At the r²SCAN level, H_O in a-GaSnO (Ga:Sn = 1:1) (Sn–H–Sn bridge in charge state +1, bonds of 1.88 and 1.96 Å, min. H···O separation 2.43 Å) (remark: a learned potential made the glass; this method's wavenumbers just missed their lab check) shows a maximum harmonic vibrational wavenumber of H of 1592 cm⁻¹ and a Bader charge of the hydrogen atom of -0.50 e. At the r²SCAN level, H interstitial in amorphous In-Ga-Sn-O (In:Ga:Sn = 4:1:1) (In–H–In bridge in charge state -1, bonds of 1.85 and 1.98 Å, min. H···O separation 2.57 Å) (remark: a learned potential made the glass; this method's wavenumbers just missed their lab check) shows a maximum harmonic vibrational wavenumber of H of 1410 cm⁻¹ and a Bader charge of the hydrogen atom of -0.44 e. At the r²SCAN level, H interstitial in amorphous In-W-Zn-O (In:W:Zn = 3:1:2) (Zn–H–Zn bridge in charge state -1, bonds of 1.64 and 1.79 Å, min. H···O separation 2.67 Å) (remark: a learned potential made the glass; this method's wavenumbers just missed their lab check) shows a maximum harmonic vibrational wavenumber of H of 1494 cm⁻¹ and a Bader charge of the hydrogen atom of -0.40 e. At the r²SCAN level, H at an interstitial site in amorphous In-Ti oxide (In:Ti = 5:1 at. ratio) (In–H–In bridge in charge state -1, bonds of 1.77 and 1.81 Å, min. H···O separation 2.42 Å) (remark: a learned potential made the glass; this method's wavenumbers just missed their lab check) shows a maximum harmonic vibrational wavenumber of H of 1902 cm⁻¹ and a Bader charge of the hydrogen atom of -0.41 e. According to r²SCAN, interstitial H in amorphous In-Y oxide (In:Y = 5:1) (charge -1, with H bonded to In at 1.77 Å, and 2.55 Å from the nearest O) (remark: a learned potential made the glass; this method's wavenumbers just missed their lab check) has a maximum harmonic vibrational wavenumber of H of 1652 cm⁻¹ and a Bader charge of the hydrogen atom of -0.44 e. At the r²SCAN level, interstitial H in amorphous In2O3 (in cells of 150 atoms) (In–H–In bridge in charge state -1, bonds of 1.80 and 1.83 Å, min. H···O separation 2.32 Å) (remark: a learned potential made the glass; this method's wavenumbers just missed their lab check) shows a maximum harmonic vibrational wavenumber of H of 1763 cm⁻¹ and a Bader charge of the hydrogen atom of -0.42 e. At the r²SCAN level, H interstitial in amorphous In-Sn-Zn-O (In:Sn:Zn = 1:1:1) (charge: -1, H–Zn bond: 1.64 Å, H–In bond: 1.85 Å, nearest O to H: 2.83 Å) (remark: a learned potential made the glass; this method's wavenumbers just missed their lab check) shows a maximum harmonic vibrational wavenumber of H of 1687 cm⁻¹ and a Bader charge of the hydrogen atom of -0.42 e. At the r²SCAN level, interstitial H in amorphous In-W oxide (In:W = 5:1) (charge -1, with H bonded to W at 1.86 Å, In at 2.30 Å, and 2.37 Å from the nearest O) (remark: a learned potential made the glass; this method's wavenumbers just missed their lab check) shows a maximum harmonic vibrational wavenumber of H of 1549 cm⁻¹ and a Bader charge of the hydrogen atom of -0.52 e.